[PBEsol] Zr2Ni8AgGa (space group R3m), -3% biaxial strain in the (0001) plane, other dimensions held: DOS near EF (about ±0.4 eV) = 0.726 states/eV per atom